DFT results

formula & system & theory & remark & result \\
\hline
bare m-ZrO$_{2}$(-111) surface & N atom (bonded to N) of intact adsorbed N2O, at a coverage of 0.75/nm² & r2SCAN ΔSCF on r2SCAN+rVV10 geometries & not checked against measurements & N 1s BE shift due to initial-state effects (reference: N attached to one N in an isolated N$_{2}$O molecule) 0.86 eV \\
silicon (100) surface (2×1) whose dimers each carry one hydrogen atom and one OH group, with all the groups on the same side of the row & N atom (in a molecule with no bond to the surface; bonded to N and C; accepting an H bond from O) of intact adsorbed benzotriazole, at a coverage of 0.85/nm² & r2SCAN ΔSCF on r2SCAN+rVV10 geometries & not checked against measurements; the surface is metastable, as it has a lower form & initial-state part of the N 1s shift (relative to N bonded to N and C in gaseous benzotriazole) 1.09 eV \\
clean Ge(100)-p(2×2) surface with asymmetric dimers & N atom (bonded to 2 C and Sn, and to Ge of the surface; one of 2 alike) of intact adsorbed Sn(NMe2)4, at a coverage of 0.78/nm² & r2SCAN ΔSCF on r2SCAN+rVV10 geometries & not checked against measurements; at best metastable, as a reacted form is lower & N 1s core-level shift in the initial-state approximation, referenced to N bonded to 2 C and Sn in gaseous tetrakis(dimethylamino)tin 3.07 eV \\